{"formula": "Cs2AlCl5", "sg": "I4mm", "xc": "HLE16", "remark": "doubtful", "directionally averaged hole effective mass (harmonic mean) [mₑ]": 5.100}
{"formula": "SnPb5Si4Ge2", "sg": "Cm", "xc": "DFT-r2SCAN", "density [g/cm3]": 6.561, "⟨dNN⟩ [Å]": 2.549, "unit-cell parameter a [Å]": 7.624, "b-axis lattice constant [Å]": 13.08, "lattice parameter c [Å]": 7.622, "conventional unit cell angle β [°]": 109.8}